{"formula": "low-density amorphous InGaZnO4 (5.53 g/cm³)", "case": "Ga atom (bonded to 4 O at 1.81 to 1.87 Å), no defects, quench #4", "xc": "r2SCAN with semicore states", "remark": "such values missed their lab check; a learned potential made the glass", "quadrupole coupling C_Q of ⁷¹Ga [MHz]": 20.3}